At the PET-OMat-S (machine-learned potential) level, TlFe6Ge in P4/mmm, #123 shows a cell volume per atom of 13 Å3/atom.

At the HSE level, MnBa2B2O6 in C2/m, #12 (antiferromagnetic order between adjacent (010) planes) shows a largest local spin magnetic moment μ_spin of 4.598 Bohr magnetons.